At the DFT-HSE06 level, the Si(2p3/2) photoemission peak of SrSi2 (P4332) shows a binding energy below the Fermi energy of 99.34 eV.
According to DFT-r2SCAN, the Ga(2p) photoemission peak of Zr6Pt7Ga16 (Fm-3m) (reference: gallium, in space group 64) has a binding energy below the Fermi energy of 1116.74 eV, a core-level binding energy shift of 0.34 eV, an initial-state contribution to the core-level shift of 0.26 eV and a final-state contribution to the core-level shift of 0.08 eV.